| Crystal | Symmetry | Functional | Formation energy [eV/atom] |
|---|---|---|---|
| Ta6MoW4Ni | Imm2, No. 44 | HSE | -0.08 |